{"compound": "Sr3Sc2ZrO9", "space_group": "P-3m1, #164", "method": "DFT (PBEsol)", "enthalpy of formation [eV per atom]": -3.0}
{"compound": "ordered HgSe0.75S0.25", "space_group": "Cc, #9", "method": "r²SCAN+D4", "remark": "doubtful: it includes the strain energy of another functional's geometry", "enthalpy of formation [eV per atom]": -0.2}